First-principles data

compound	system	method	remark	result
breakdown of CHC(C)O already adsorbed on molybdenum (110) into CCO* and CH*	-	rev-vdW-DF2	not checked against measurements	reaction energy (each species adsorbed separately) -0.78 eV
*CCCHO + *O → *CCCO + *OH on Ru(10-15)	-	optB88-vdW//rev-vdW-DF2	not checked against measurements	reaction energy (each species adsorbed separately) 0.28 eV
*Rh(CH2CHCH2)(CO)2 + *O → *Rh(CO)2 + *CH2CHCH2O on Rh(111)	-	RPBE//rev-vdW-DF2	this method puts whole depositions too far uphill	reaction energy (each species adsorbed separately) 0.94 eV
a-SiO2 surface at a coverage of 4.1 Si-CH3 nm⁻²	etch step (*O)2Si(CH3)2 + HF(g) + H2O(g) → (*O)SiF(CH3)2 + *OH + H2O(g) (HF breaking the Si-O back bond, with H2O as the proton's relay), Si site, starting coordination 2 O (1.64, 1.65 Å) + 2 C (1.84, 1.85 Å), rupture of the 1.65 Å bond, lateral cell area 1.45 nm²	RPBE//r2SCAN+rVV10	not checked against measurements; one patch of a glass that a learned potential made; one site of one small amorphous model	reaction energy (from the separated reactants to the separated products, at the best site found) -1.58 eV
vitreous Zn2SiO4	reaction Zn-O + H2O → Zn-OH + H-O of one molecule with one Zn-O bond, for one 1.93 Å bond chosen for a low-energy transition state, attacked Zn bonded to 4 O, leaving O bonded to 1 Si and 2 Zn at 107° and 117° to that bond	r2SCAN+rVV10	this method missed its lab check on reaction energies; a learned potential made the glass; other bonds change too; the search is unsure in glasses with a metal; the attacked bond doesn't fully break	reaction energy (from the free gas and the empty glass, negative if favourable) -1.02 eV
reaction SiOC(CH3)(CHC(CH3)(O))* → acac* + Si* on Si-terminated MnP-type RhSi(011) (axes b < a < c)	acac: acetylacetonate	optB88-vdW//rev-vdW-DF2	not checked against measurements	reaction energy (each species adsorbed separately) 0.24 eV
bare (110) face of tungsten	reaction MoCl5 → MoCl4* + Cl* at a full inhibitor layer of acetic acid (bound by AcOH → C2H3O2* + ½ H2; 7.4 per nm²), less one molecule per cell,, slab cell with a surface area of 1.48 nm²	rev-vdW-DF2//r2SCAN+rVV10	not checked against measurements; a product has no bond to the surface, and might desorb; the inhibitors move aside, over an unknown barrier	reaction energy (from the separated reactants to the adsorbed products) -1.33 eV
vitreous Si3N4	reaction Si-N + HCl → Si-Cl + H-N of one molecule with one Si-N bond, minimum over the sampled bonds of this type	PBE0-D3(BJ) on r2SCAN+rVV10 geometries	the same calculation in r2SCAN+rVV10 missed its lab check on reaction energies; a learned potential made the glass; the attacked bond doesn't fully break	reaction energy (from the free gas and the empty glass, negative if favourable) -0.36 eV
the reaction CHOH* → HCO* + H* on N/Ti-terminated TiN(100)	-	r2SCAN+rVV10//rev-vdW-DF2	not checked against measurements	reaction energy (each species adsorbed separately) -0.12 eV
Ir(111) surface, no adsorbates or surface termination groups	reaction OMe* + H* → MeOH (ligand's removal by adsorbed hydrogen; following MeOH → OMe* + H*), lateral cell area of 1.02 nm²	r2SCAN+rVV10	not checked against measurements	reaction energy (to the separated products) 0.50 eV; reaction energy (to the adsorbed products, before desorption) -0.34 eV; desorption energy of the gaseous product 0.84 eV
monoclinic ZrO2(-111), hydroxylated (4.5 bridging OH per nm²)	reaction [C6H6N]* + Hf(NMe2)4 → NMe2* + [C6H6N]Hf(NMe2)3* (Hf(NMe2)4 = tetrakis(dimethylamido)hafnium) at a full inhibitor layer of aniline (bound by aniline + OH* → C6H6N* + H2O; 2.3 per nm²), slab cell with a surface area of 1.33 nm²	optB88-vdW//r2SCAN+rVV10	not checked against measurements; in the adsorbed product the ligand only bridges to the surface	reaction energy (from the separated reactants to the adsorbed products) -0.86 eV
bare Cu(111)	reaction RuO4 → RuO3* + O* at a full inhibitor layer of benzotriazole (bound by benzotriazole → C6H4N3* + ½ H2; 4.7 per nm²), less one molecule per cell,, 1.48 nm² cell	optB88-vdW//r2SCAN+rVV10	not checked against measurements; the inhibitors move aside, over an unknown barrier	reaction energy (from the separated reactants to the adsorbed products) -1.42 eV
the reaction C2H4* → 2 CH2* on Al/Co-terminated CoAl(110)	-	optB88-vdW//rev-vdW-DF2	not checked against measurements	reaction energy (each species adsorbed separately) 0.73 eV
Si(100)-(2×1), with one H on each dimer atom	reaction Si-H* + Hacac → Si-acac* + H2 (Hacac = acetylacetone (enol)), 1.18 nm² cell	r2SCAN+rVV10	not checked against measurements	reaction energy (from the separated reactants to the adsorbed products) -0.45 eV; reaction energy (from the separated reactants to the separated products) -0.38 eV; desorption energy of the gaseous product 0.07 eV